First-principles data

With r2SCAN-D4//ωB97X-D3(BJ), we obtain for the reaction Ga(O$_2$CH)$_3$(g) + e⁻ → Ga(O$_2$CH)$_2$(g) + O$_2$CH⁻(g) (remark: not checked against measurements) a thermodynamic threshold (T = 0 K) of 1.08 eV.